| formula | symmetry | theory | remark | heat of formation [eV atom⁻¹] |
|---|---|---|---|---|
| ordered BeHg0.5Zn0.5S2 | P3m1 | r2SCAN+D4 | doubtful: it includes the strain energy of another functional's geometry | -0.85 |
| Na3HCl2 | P-3m1 | r²SCAN | - | -1.46 |
| Sn3MgSSe3 | R3m | vdW-DF2 | doubtful: the cell's symmetry or starting geometry may have kept it from a lower structure | -0.69 |
| ordered GaAs0.2Sb0.8 | Cm | PBEsol | - | -0.15 |
| ordered Ag3AuTe1.5Se0.5 | R3 | mBEEF | doubtful: it includes the strain energy of another functional's geometry | -0.14 |
| ordered NaTa0.5Nb2.5O8 | P1 | r²SCAN | - | -2.87 |
| Ni6SiSb | P4/mmm | TM | - | -0.38 |
| WMo2STe3Se2 | Cm | rVV10 | - | -0.38 |
| TiNbWN3 | Cm | HSE06 | doubtful: it includes the strain energy of another functional's geometry | -1.17 |
| Nb3VC2N2 | Pmm2 | mBEEF | doubtful: it includes the strain energy of another functional's geometry | -0.78 |
| Y4AgCd | P4/mmm | r²SCAN | - | -0.21 |
| MnReAl10 | Imm2 | PET-OMat-S (machine-learned potential) | - | -0.18 |
| Tl2Ga2Se3Te | R3m | SevenNet-l3i5+D3(BJ) (machine-learned potential) | - | -0.27 |
| W4Rh | I4/m | HSE06 | doubtful: it includes the strain energy of another functional's geometry | 0.18 |
| Pb3Si2C3 | Fmm2 | HSE06 | - | 0.86 |
| TaPdSi | Pnma | MS1 | doubtful: it includes the strain energy of another functional's geometry | -0.58 |